With r2SCAN+rVV10, we obtain for a W atom (bonded to 6 C, and to 2 Ru of the surface) of intact adsorbed W(CO)6 on clean Ru(0001) surface (at a coverage of 0.99/nm²) (remark: at best metastable, as a reacted form is lower) a shortest bond length W-C of 2.00 Å, a longest bond length W-C of 2.40 Å, a shortest bond length W-Ru (to the surface) of 2.71 Å, a longest bond length W-Ru (to the surface) of 2.75 Å and a height above the adsorbate-free surface's top heavy atom of 2.4 Å.

Calculations on a W atom (bonded to 6 C, and to Mo of the surface) of intact adsorbed W(CO)6 on clean Mo(110) surface (at a coverage of 0.89/nm²) with r2SCAN+rVV10 (remark: partly dissociated, with a bond stretched by over 18%) yield a shortest bond length W-C of 2.01 Å, a longest bond length W-C of 2.46 Å, a bond length W-Mo (to the surface) of 2.70 Å and a height above the adsorbate-free surface's top heavy atom of 2.3 Å.

Calculations on a W atom (bonded to 6 C, and to 2 Al of the surface) of intact adsorbed W(CO)6 on bare RuAl(110) surface (at a coverage of 1.00/nm²) with r2SCAN+rVV10 (remark: at best metastable, as a reacted form is lower) yield a shortest bond length W-C of 2.00 Å, a longest bond length W-C of 2.29 Å, a shortest bond length W-Al (to the surface) of 2.82 Å, a longest bond length W-Al (to the surface) of 2.86 Å and a height above the adsorbate-free surface's top heavy atom of 2.3 Å.

Calculations on a W atom (in C6O6W; bonded to 6 C) of reacted W(CO)6 (inserted into a surface Si-N bond) on amorphous Si3N4 with 4.3 NH2 and 4.3 NH per nm² (coverage 0.86 per nm²) with r2SCAN+rVV10 (remark: one small patch, and a learned potential made the glass; the surface is metastable, as it has a lower form; other products may be lower) yield a shortest bond length W-C of 2.03 Å, a longest bond length W-C of 2.19 Å and a height above the adsorbate-free surface's top heavy atom of 2.3 Å.